DFT results

At the HISS level, oxygen vacancy near the HfSiO$_4$/Si(001) interface (0.7 Å into the amorphous HfSiO4 from interface 2, the lower (001) face of Si against HfSiO4, total charge +1, reaction: H in the O vacancy → the vacancy + H on a nearby anion) (remark: one path at one site in one model; not checked against measurements) shows a forward barrier of 2.28 eV, a reverse barrier of 1.15 eV and a reaction energy (final less initial state) of 1.13 eV. According to RPBE, a near-interface Ge dangling bond with three Ge back-bonds at HfO$_2$/Ge(001) (0.7 Å into the Ge from interface 2, the lower (001) face of Ge against HfO2, total charge 0, reaction: Ge-H + H′2 → Ge-H′ + HH′) (remark: one path at one site in one model; an end point may not be fully relaxed; more than one step, with one saddle converged; the path dips below its start; not checked against measurements) has a forward barrier of 1.10 eV. At the RPBE level, a Si dangling bond (backed by three O) near the interface of SiO2 on Si0.75Ge0.25(110) strained to Si (4.3 Å into the amorphous SiO2 from interface 2, total charge 0, reaction: Si-F + H2O → Si-OH + HF) (remark: one path at one site in one model; not checked against measurements) shows a forward barrier of 1.22 eV, a reverse barrier of 0.71 eV and a reaction energy (final less initial state) of 0.51 eV. According to r2SCAN+rVV10, an undercoordinated Si atom with three O neighbours near the interface in model 2 of SiO$_2$ on Si(001) (2.6 Å into the amorphous SiO2 from interface 1, total charge 0, reaction: Si-H + H2S → Si-SH + H2) (remark: one path at one site in one model; not checked against measurements) has a forward barrier of 2.52 eV, a reverse barrier of 2.26 eV and a reaction energy (final less initial state) of 0.26 eV. According to RPBE, Si dangling bond (Ge, O, Si back bonds) near the interface in HfO$_2$/SiO$_2$/Si$_{0.75}$Ge$_{0.25}$(001) strained to match Si (0.6 Å into the Si0.75Ge0.25 from interface 1, the upper (001) face of Si0.75Ge0.25 against SiO2, total charge 0, reaction: Si-H + H2S → Si-SH + H2) (remark: one path at one site in one model; an end point may not be fully relaxed; the reactants have a lower arrangement; not checked against measurements) has a forward barrier of 3.63 eV. According to HSE06, a near-interface Si dangling bond with three Si back-bonds at HfO$_2$/Si(001) (0.7 Å into the Si from interface 2, the lower (001) face of Si against HfO2, total charge 0, reaction: Si-H + HF → Si-F + H2) (remark: one path at one site in one model; not checked against measurements) has a forward barrier of 1.58 eV, a reverse barrier of 2.25 eV and a reaction energy (final less initial state) of -0.68 eV. At the r2SCAN+rVV10 level, a regular Al-O bond near the interface of amorphous Al2O3 on monolayer MoS2 (2.1 Å into the amorphous Al2O3 from interface 1, total charge 0, reaction: Al-O + H2 → Al-H + H-O) (remark: one path at one site in one model; may include a change elsewhere in the stack; not checked against measurements) shows a forward barrier of 1.76 eV. At the r2SCAN+rVV10 level, a near-interface oxygen vacancy at SiO$_2$/4H-SiC(11-20) (5.0 Å into the amorphous SiO2 from interface 1, total charge 0, reaction: Si-Si + H2 → Si-H + H-Si) (remark: one path at one site in one model; not checked against measurements) shows a forward barrier of 1.88 eV, a reverse barrier of 2.97 eV and a reaction energy (final less initial state) of -1.08 eV. According to r²SCAN, oxygen vacancy near the SiO$_2$/Ge(001) interface (0.5 Å into the amorphous SiO2 from interface 1, total charge 0, reaction: Si-Ge + H2O → Si-OH + H-Ge) (remark: one path at one site in one model; may include a change elsewhere in the stack; more than one step, with one saddle converged; not checked against measurements) has a forward barrier of 1.05 eV and a reverse barrier of 1.35 eV. At the HISS level, DB_As (back bonds to two Ga) near the interface between Al2O3 and (001)-oriented GaAs with As termination (0.7 Å into the GaAs from interface 1, the upper As-terminated (001) face of GaAs against Al2O3, total charge -1, reaction: As-H + H in a bond of the channel → bare As + H2) (remark: one path at one site in one model; the bonds that change differ from those named; the H2 is bound to the site; an end point may not be fully relaxed; more than one step, with one saddle converged; not checked against measurements) shows a forward barrier of 1.66 eV. According to HSE06, a regular Si-O bond adjacent to the Si$_4$O$_5$N$_2$/Si(001) interface (1.4 Å into the amorphous Si4O5N2 from interface 1, total charge 0, reaction: among the atoms of Si-O + H2O, a step that breaks O-H and forms Si-O and O-H) (remark: one path at one site in one model; a more direct path may be much lower; an end point may not be fully relaxed; not checked against measurements) has a forward barrier of 1.94 eV and a reverse barrier of 1.02 eV. According to HSE06, a regular near-interface Hf-O bond for (100)-oriented orthorhombic HfO$_2$ on amorphous SiO$_2$ (0.6 Å into the orthorhombic HfO2 from interface 1, total charge 0, reaction: Hf-O + HF → Hf-F + H-O) (remark: one path at one site in one model; not checked against measurements) has a forward barrier of 0.38 eV, a reverse barrier of 0.53 eV and a reaction energy (final less initial state) of -0.16 eV. According to HISS, Ge dangling bond with two Ge and one O back bonds near the Ge(001)/Al$_2$O$_3$ interface (0.3 Å into the Ge from interface 2, the lower (001) face of Ge against Al2O3, total charge 0, reaction: Ge-H + HF → Ge-F + H2) (remark: one path at one site in one model; the reactants have a lower arrangement; not checked against measurements) has a forward barrier of 1.53 eV. At the r²SCAN level, an O vacancy near the interface of HfO2 on GaN(0001) (1.5 Å into the amorphous HfO2 from interface 2, the N face, (000-1), of GaN against HfO2, total charge +1, reaction: H in the O vacancy → the vacancy + H on a nearby anion) (remark: one path at one site in one model; not checked against measurements) shows a forward barrier of 1.95 eV, a reverse barrier of 0.34 eV and a reaction energy (final less initial state) of 1.61 eV. According to HISS, an unbroken Si–Si bond near the interface of SiO$_2$ with relaxed Si$_{0.5}$Ge$_{0.5}$(001) (0.7 Å into the Si0.5Ge0.5 from interface 2, total charge +1, reaction: Si-H-Si → Si-Si + H on a nearby anion) (remark: one path at one site in one model; not checked against measurements) has a forward barrier of 2.08 eV. According to HSE06, a gallium dangling bond back-bonded to three nitrogen atoms near the interface of SiO$_2$ on polar Al$_{0.25}$Ga$_{0.75}$N faces (0.6 Å into the Al0.25Ga0.75N from interface 1, the metal face, (0001), of Al0.25Ga0.75N against SiO2, total charge 0, reaction: among the atoms of Ga• + H2O, a step that breaks Ga-O and O-H and forms Al-O, Ga-H, Ga-O and Ga-O) (remark: one path at one site in one model; a more direct path may be much lower; an end point may not be fully relaxed; may include a change elsewhere in the stack; more than one step, with one saddle converged; the reactants have a lower arrangement; not checked against measurements) has a forward barrier of 1.83 eV.